Computed values

compound	symmetry	functional	result
Ca3Mg2Cu2P4	P-3m1	r²SCAN	NN Cu–P separation 2.37 Å; NN Mg–P separation 2.50 Å; NN Ca–P separation 2.97 Å
C8H7CuO2S	No. 7	r2SCAN+rVV10 shifted to the HSE06 gap	calculated E_onset − Eg 0.39 eV; lowest photon energy with direct absorption coefficient α_dir ≥ 10 μm⁻¹ 3.77 eV; linear absorption coefficient (direct transitions, 589 nm) 0.00 per μm; ideal solar conversion efficiency of a 0.5 micron thick PV cell without phonon-assisted absorption 9.5 %
lithium yttrium iodide	No. 5	r2SCAN+rVV10 shifted to the HSE06 gap	index of refraction at 589 nm almost perpendicular to the ab-plane 2.10; refractive index at 589 nm for light polarized at 5° to a 2.11; n (E ∥ b, λ = 589 nm) 2.11
Ta4NbRh	No. 65	r²SCAN	L* value 84; a* -1; yellowness (b*) 2; CIELAB chroma 2
CrZr6I12	R-3	r2SCAN+rVV10	magnitude of e²qQ/h at the Zr site 13.9 MHz; highest Zr NQR frequency 3.74 MHz
La8Ga2Al	No. 12	r²SCAN	imaginary part of the interband dielectric function at 3 eV 9.3; imaginary part of the interband dielectric function at 5 eV 4.9
Ba5As2O2	No. 69	r2SCAN + SOC	valence-band spin-splitting energy 0.00 meV; coefficient α of the SOC-induced valence-band spin splitting 0.00 eV Å; spin splitting of the conduction band 0.00 meV; conduction-band spin-splitting constant α 0.00 eV Å
Y4Te3Se	No. 166	r2SCAN+rVV10	plasma frequency 3.36 eV; √⟨v_F²⟩ 5.31 ×10⁵ m/s; electrical resistivity times electron MFP 24.9 ×10⁻¹⁶ Ω m²; smallest principal plasma frequency 2.57 eV; largest principal plasma frequency 3.70 eV; product of resistivity and electron mean free path along the most favourable axis 21.2 ×10⁻¹⁶ Ω m²
Fr2GaCl5	I4mm	r2SCAN+rVV10	⟨q_Bader⟩(Fr) 0.89 e; ⟨q_Bader⟩(Ga) 1.66 e; ⟨q_Bader⟩(Cl) -0.69 e
Zr4C3P	No. 166	r²SCAN	rigidity modulus 145 GPa; modulus of elasticity 351 GPa; ν 0.21; crystal density 6.24 g/cm^3; hydrostatic bulk modulus 201 GPa; universal anisotropy 0.07
KLiSn	No. 139	r²SCAN	calculated energy gap including spin-orbit interaction 0.00 eV
KGd2NbO6	No. 12	r²SCAN	formation energy -3.3 eV per atom